First-principles data

1. orthorhombic CuSc3O (Cmcm): phonons alone in r²SCAN, at 300 K electronic mean free path ℓ at T = 300 K from r²SCAN, with any spin–orbit coupling correction included 2.0 nm, phonon contribution to the electrical resistivity at 300 K at the r2SCAN level, with any spin-orbit coupling (SOC) correction included 105.49 micro-ohm cm
2. hexagonal AlTi3 (P63/mmc): isotropic Eliashberg theory in PBEsol superconducting Tc within the isotropic approximation to Eliashberg theory 0.0 K
3. monoclinic VSbO5 (C2/c): r²SCAN+U, of the electrons alone, at long wavelengths refractive index (RI) 1.987, optical anisotropy Δn 0.146
4. GaGeO3 (P-31m): G₀W₀@r²SCAN (with r²SCAN's spin-orbit coupling added) computed G0W0+SOC direct band gap 4.83 eV, computed Eg,dir − Eg (G0W0+SOC) 0.07 eV
5. HfNF (P21/c), temperature: 300: HSE06 hybrid DFT lattice thermal conductivity along the most conductive direction at 300 K from the Boltzmann transport equation with HSE06 6.45 W/(m K), isotopically pure mean κL at 300 K (HSE06, BTE) 4.71 W/(m K), fractional four-phonon scattering rate Γ4/Γ_tot of heat-carrying phonons at 300 K from the HSE06 Boltzmann transport equation (BTE) 11.2 %, phonon mean free path at which the normalized cumulative κL reaches 0.5 (BTE with HSE06, T = 300 K) 3.6 nm, κ_lat (a axis, 300 K, HSE06 BTE) 2.55 W/(m K), lattice thermal conductivity κb at 300 K from HSE06 BTE calculations 5.11 W/(m K)
6. tetragonal PtFe4 (I4/m): Meep, on r²SCAN polarization extinction ratio (PER) of the wire grid at 248 nm 21.7 dB, transmission of the wire grid at 248 nm 47 %
7. alpha-Tl2Te2O5: r²SCAN+rVV10 incompressibility 24 GPa
8. YMoN2 (Pnma): anisotropic Eliashberg theory in r²SCAN superconducting transition temperature from anisotropic Eliashberg theory with the r2SCAN functional 0.0 K